- monoclinic IrIn (space group #12): r2SCAN meta-GGA E_form -0.13 eV/atom
- rhombohedral Sc8CP3Te3 (space group #166): r2SCAN meta-GGA optical dielectric constant (real part, 633 nm) 7.1, ε2 at 633 nm 6.3
- monoclinic KCaGeCl5 (space group #15): r2SCAN+rVV10 shifted to the HSE06 gap long-wavelength limit of the optical refractive index n∞ 1.77, optical permittivity ε_opt 3.12, RI at 589 nm 1.81, birefringence in the long-wavelength limit 0.072, optical birefringence at 589 nm 0.083, Abbe coefficient 25
- PrSmNBr3 (space group C2/m): r2SCAN+rVV10 volume 27.3 Å3/atom
- cubic Li4BaCu3F12 (space group #204): r2SCAN meta-GGA Cu–F nearest-neighbor distance 1.90 Å, Li–F nearest-neighbor distance 2.03 Å, Ba–F nearest-neighbor distance 2.73 Å
- orthorhombic ZrPtAl (space group #62): r2SCAN meta-GGA unscreened Drude plasma energy 3.56 eV, unscreened plasma energy (minimum over polarisation directions) 2.75 eV, lowest-energy plasmon 16.54 eV, Q_LSP (−ε′/ε″) at 633 nm 0.02, opaque-surface solar absorptance α_sol 43 %, visible light transmission (VLT) through a 10 nm film 29 %
- HgCd3Se4 (space group Pmn21): r2SCAN+rVV10 shifted to the HSE06 gap index of refraction for a-polarized light (589 nm) 2.73, real part of the refractive index for E ∥ b at 589 nm 2.72, refractive index nc at 589 nm 2.75
- cubic Ti4Rh2N (space group #227): r2SCAN meta-GGA imaginary dielectric function ε2 (interband only) at 0.5 eV 64, imaginary dielectric function ε2 (interband only) at 0.75 eV 63, imaginary dielectric function ε2 (interband only) at 1 eV 38, imaginary dielectric function ε2 (interband only) at 1.25 eV 29, imaginary dielectric function ε2 (interband only) at 1.5 eV 27, imaginary dielectric function ε2 (interband only) at 2 eV 19
- tetragonal La8Bi5Se (space group #82): r2SCAN+rVV10 magnitude of the spin contribution to the lanthanum magnetic moment in the presence of SOC 0.15 Bohr magnetons, net spin moment with SOC 3.00 μB per formula unit
- monoclinic FeRuSb6 (space group #12): r2SCAN+rVV10 Fe 3d PDOS per atom integrated over occupied states 6.7, occupied Fe 3d band center relative to the Fermi level -2.47 eV, Ru 4d PDOS per atom integrated over occupied states 7.6, occupied Ru 4d band center relative to the Fermi level -2.00 eV, Sb 5s PDOS per atom integrated over occupied states 1.7, occupied Sb 5s band center relative to the Fermi level -9.11 eV
- monoclinic AgMnP2Se6 (space group #5): r2SCAN+rVV10 volume 23.5 Å3/atom
- Sr3Rh4Sn13 (space group Pm-3n): r2SCAN meta-GGA elastic stiffness C11 133 GPa, elastic stiffness C12 47.4 GPa, elastic stiffness C44 30.1 GPa
- orthorhombic TlBaO2Br (space group #63): r2SCAN meta-GGA E_form -1.72 eV/atom
- tetragonal CaRuRhB2 (space group #119): r2SCAN meta-GGA reflectance at a wavelength of 450 nm 29 %, reflectance at a wavelength of 550 nm 41 %, reflectance at a wavelength of 633 nm 39 %, reflectance at a wavelength of 650 nm 38 %
- Pt8B2P (space group C2/m): r2SCAN meta-GGA mean interband ε″ (800–2500 nm) 47
- tetragonal AlAsO4 (aluminum arsenate) (space group #82): HSE06 hybrid DFT computed minimum direct band gap 6.61 eV, computed Eg (with SOC) 6.60 eV
- hexagonal Ce3MnGaS7 (space group #173): HSE06 hybrid DFT computed minimum direct band gap 3.05 eV
- tetragonal CsKSnF4 (space group #107): r2SCAN+SOC r2SCAN-calculated gap including spin-orbit effects 4.06 eV
- rhombohedral YAgZn17 (space group #160): r2SCAN meta-GGA E_form -0.12 eV/atom
- RaCeCuS3 (space group Cmcm): r2SCAN+rVV10 volume 25.2 Å3/atom
- K2NaBrF2 (space group P4/mmm): r2SCAN meta-GGA Na–F nearest-neighbor distance 2.17 Å, K–F nearest-neighbor distance 2.70 Å, Na–Br nearest-neighbor distance 3.39 Å
- monoclinic Zn3TeSe2 (space group #9): HSE06 hybrid DFT computed Eg 2.28 eV
- monoclinic HfZr2Au6 (space group #12): r2SCAN meta-GGA E_form -0.58 eV/atom
- InOF-1 (C16H8In2O10): r2SCAN+rVV10 volume 20.7 Å3/atom
- La2Pt4AuAs3 (space group P-4m2): r2SCAN meta-GGA E_form -0.91 eV/atom
- monoclinic SrBePaN3 (space group #11): r2SCAN meta-GGA Vzz at the Sr nucleus -5.75 ×10²¹ V/m², electric field gradient asymmetry η at the strontium nucleus 0.09, magnitude of e²qQ/h at the Sr site 42.4 MHz, max. NQR freq. (Sr) 7.06 MHz, Vzz at the Be nucleus -0.69 ×10²¹ V/m², electric field gradient asymmetry η at the beryllium nucleus 0.05
- CuGa2Se3Br (space group Cm): r2SCAN+rVV10 DOS-weighted average of E − E_VBM over occupied Se 4p states -3.76 eV, Br 4p PDOS per atom integrated over occupied states 5.3, DOS-weighted average of E − E_VBM over occupied Br 4p states -3.92 eV
- Fr2ThBr6 (space group Fm-3m): r2SCAN+rVV10 DOS effective mass md* of the conduction band 13 m_0, electron effective density of states (Nc) at 300 K 1.1e+21 cm^-3, energy offset of the second conduction band from the first 0.17 eV, effective mass of holes 1.9 m_0, valence band DOS mass 7.7 m_0, effective valence band density of states (300 K) 5.4e+20 cm^-3
- monoclinic In4Ge (space group #12): r2SCAN meta-GGA volume 25.2 Å3/atom
- triclinic AuPaCl6 (space group #2): r2SCAN+rVV10 shifted to the HSE06 gap long-wavelength limit of the optical refractive index n∞ 1.95, optical permittivity ε_opt 3.81, RI at 589 nm 2.02, birefringence in the long-wavelength limit 0.159, optical birefringence at 589 nm 0.181, Abbe coefficient 17
- tetragonal LiCaWF8 (space group #82): r2SCAN+U distance to the convex hull 14 meV atom⁻¹, density 4.77 g cm⁻³
- monoclinic Ti3CO (space group #15): r2SCAN meta-GGA elastic stiffness C46 10.1 GPa